{"formula": "niobium hemicarbide", "sg": "P-3m1, #164", "case": "+2.4% biaxial strain in the (10-10) plane", "xc": "HISS", "mean density of states in a window of roughly ±0.2 eV centred on EF [states/eV per atom]": 0.192, "⟨vF⟩ [10⁵ m/s]": 4.264, "strain-induced change in total energy [meV/atom]": 20.49, "mean biaxial stress (tension positive) [GPa]": 10.76}
{"formula": "Ca2ThTe4", "sg": "Cmmm, #65", "xc": "r2SCAN meta-GGA", "remark": "doubtful", "electron band mass [m0]": 0.53}
{"formula": "AlSnSeS", "sg": "Ima2, #46", "xc": "DFT (PBEsol)", "incompressibility [GPa]": 40}
{"formula": "LiIrSe2", "sg": "P-3m1, #164", "xc": "DFT (PBEsol)", "G_VRH [GPa]": 40.85, "VRH Young's modulus [GPa]": 102.0, "C11 [GPa]": 174.2, "C12 [GPa]": 58.63, "C13 [GPa]": 36.99}
{"formula": "MgRhPdZn", "sg": "F-43m, #216", "xc": "OFR2", "theoretical energy gap [eV]": 0.00}
{"formula": "beta-beryllium monoxide", "case": "-2% uniaxial strain along [110]", "xc": "DFT-LDA", "strain-induced change in total energy [meV/atom]": 3.244, "longitudinal stress in uniaxial tension (+) or compression (−) [GPa]": -7.021}
{"formula": "CaHgF4", "sg": "P4/mmm, #123", "xc": "r2SCAN meta-GGA", "median optical transition energy [eV]": 11.60}
{"formula": "RbTlPb2Cl6", "sg": "R3, #146", "xc": "r2SCAN meta-GGA", "formation energy per atom [eV atom⁻¹]": -1.52}
{"formula": "Cs2PbCl2At2", "sg": "I4/mmm, #139", "xc": "BEEF-vdW", "lowest zone-center optical phonon frequency (negative if imaginary) [cm^-1]": 22.21}
{"formula": "marcasite-type iron diselenide", "case": "at 4 GPa", "xc": "PET-OMAD-S (machine-learned potential)", "remark": "without LO-TO splitting", "ω_max(Γ) [cm^-1]": 322}
{"formula": "Fe2IrAu", "sg": "C2/m, #12", "xc": "r2SCAN meta-GGA", "magnetic moment [Bohr magnetons per atom]": 1.80}
{"formula": "HfAlSe", "sg": "P4/nmm, #129", "case": "on the lattice of HfGaSe", "xc": "r2SCAN meta-GGA", "theoretical energy gap [eV]": 0.00}